crystal  system  functional  remark  hafnium 4f7/2 ionisation energy referred to the adsorbate-free surface's vacuum level after calibration against a single measured line [eV]
am-HfO2 with a surface OH concentration of 6.7 per nm²  surface Hf atom (bonded to 7 O, and to F of the adsorbate; 4.4 Å below the adsorbate-free surface's top heavy atom; one of 2 alike) beside reacted XeF2 (split into Xe (with no bond to the surface) and 2 × F (on Hf)), adsorbate coverage of 0.84 per nm²  PBEsol ΔSCF on r²SCAN+rVV10 geometries  its lab check passed, but had no case like this; one small patch, and a learned potential made the glass; its calibration, in a metal, may not carry over; other products may be lower; less sure for a transition metal in a compound  20.23